{"formula": "hydroxylated anatase TiO2(001), with 4.7 terminal OH per nm²", "case": "Br atom (no bond to the surface; accepting 2 H bonds from O) of reacted HBr (split into Br (with no bond to the surface) and H (on O)), coverage 0.78 per nm²", "xc": "r2SCAN+rVV10", "remark": "the real surface's full reconstruction is left out; other products may be lower", "shortest H···acceptor distance among hydrogen bonds accepted from O [Å]": 1.86, "vertical position with respect to the top non-H surface atom prior to adsorption [Å]": 2.1}